DFT results

Calculations on an ordered monolayer of the carboxylic acid C19H38O2 (R-COOH → RCOO* + ½ H2, R = octadecyl) on bare (111)-oriented palladium surface (4.36 molecules per nm², 2 per cell) with rev-vdW-DF2 (remark: this kind of calculation missed its lab check; r2SCAN+rVV10's magnetism here may be an artefact; such changes were mostly too negative) yield a WF shift vs. uncoated substrate of -1.21 eV.
Calculations on an ordered monolayer of the carboxylic acid C9H18O2 (R-COOH → RCOO* + H*, R = octyl, H* on a surface anion) on bare GaN(101̄0) surface (3.04 molecules per nm², 1 per cell) with BEEF-vdW on rev-vdW-DF2 geometries (remark: this kind of calculation missed its lab check; such changes were mostly too negative) yield a ΔΦ (vacuum level shift, no band bending) of -1.17 eV.
Calculations on an ordered monolayer of the phosphonic acid C4H11O3P (R-PO(OH)2 → RPO3H* + H*, R = butyl, H* on a surface anion) on unpassivated (010) face of β-Ga₂O₃ (4.37 molecules per nm², 3 per cell) with BEEF-vdW on rev-vdW-DF2 geometries (remark: this kind of calculation missed its lab check; such changes were mostly too negative; protons moved, so the layer isn't quite the equation's product) yield a ΔΦ (vacuum level shift, no band bending) of -1.10 eV.
Calculations on an ordered monolayer of the amine C8H19N (R-NH2 → RNH2*, R = octyl) on bare Al(111) (4.15 molecules per nm², 2 per cell) with r2SCAN+rVV10 on rev-vdW-DF2 geometries (remark: this kind of calculation missed its lab check; such changes were mostly too negative; a thicker slab binds a little more weakly; its size may be too small, as electrons may leak into the layer) yield a WF shift vs. uncoated substrate of -2.64 eV.
Calculations on an ordered monolayer of the alkyne C20H38 (R-C≡CH → RCC* + ½ H2, R = octadecyl) on bare Pt(111) (3.75 molecules per nm², 1 per cell) with BEEF-vdW on rev-vdW-DF2 geometries (remark: this kind of calculation missed its lab check; such changes were mostly too negative) yield a WF shift vs. uncoated substrate of -2.19 eV.
Calculations on an ordered monolayer of the thiol C12H26S (R-SH → RS* + ½ H2, R = dodecyl) on theta-TaN(0001) terminated by Ta (4.48 molecules per nm², 1 per cell) with BEEF-vdW on rev-vdW-DF2 geometries (remark: this kind of calculation missed its lab check; such changes were mostly too negative) yield a WF shift vs. uncoated substrate of -1.88 eV.
Calculations on an ordered monolayer of the alkyne C12H5F17 (Ge-H* + R-C≡CH → Ge-CH=CHR*, R = 1H,1H,2H,2H-perfluorodecyl) on H-terminated Ge(111) (one H per surface Ge atom) (2.89 molecules per nm², 2 per cell) with BEEF-vdW on rev-vdW-DF2 geometries (remark: this kind of calculation missed its lab check; such changes were mostly too negative) yield a ΔΦ (vacuum level shift, no band bending) of 0.93 eV.
Calculations on an ordered monolayer of the carboxylic acid C3H6O2 (R-COOH → RCOO* + H*, R = ethyl, H* on a surface anion) on clean wurtzite ZnO(101̄0) slab (4.47 molecules per nm², 3 per cell) with optB88-vdW on rev-vdW-DF2 geometries (remark: this kind of calculation missed its lab check; such changes were mostly too negative) yield a ΔΦ (vacuum level shift, no band bending) of -0.53 eV.
With rev-vdW-DF2, we obtain for an ordered monolayer of the phosphonic acid C11H25O3P (R-PO(OH)2 → RPO3H* + ½ H2, R = undecyl) on bare (111)-oriented silver surface (3.47 molecules per nm², 1 per cell) (remark: this kind of calculation missed its lab check; such changes were mostly too negative) a WF shift vs. uncoated substrate of -0.52 eV.
Calculations on an ordered monolayer of the carboxylic acid C12H24O2 (R-COOH → RCOO* + ½ H2, R = undecyl) on bare (111)-oriented gold surface (4.58 molecules per nm², 1 per cell) with rev-vdW-DF2 (remark: this kind of calculation missed its lab check; such changes were mostly too negative; without the herringbone reconstruction) yield a WF shift vs. uncoated substrate of -0.82 eV.
Calculations on an ordered monolayer of the thiol C12H10S (R-SH → RS* + ½ H2, R = biphenyl-4-yl) on bare RuAl(110) surface (3.99 molecules per nm², 2 per cell) with optB88-vdW on rev-vdW-DF2 geometries (remark: this kind of calculation missed its lab check; r2SCAN+rVV10's magnetism here may be an artefact; such changes were mostly too negative; noisy by about 0.05 eV) yield a WF shift vs. uncoated substrate of -1.19 eV.
Calculations on an ordered monolayer of the phosphonic acid C10H6F17O3P (R-PO(OH)2 → RPO3H* + H*, R = 1H,1H,2H,2H-perfluorodecyl, H* on a surface anion) on bare tetragonal SrTiO3(001), SrO-ended (2.2 molecules per nm², 2 per cell) with optB88-vdW on rev-vdW-DF2 geometries (remark: this kind of calculation missed its lab check; such changes were mostly too negative; protons moved, so the layer isn't quite the equation's product; includes a rearrangement of the surface) yield a ΔΦ (vacuum level shift, no band bending) of 2.42 eV.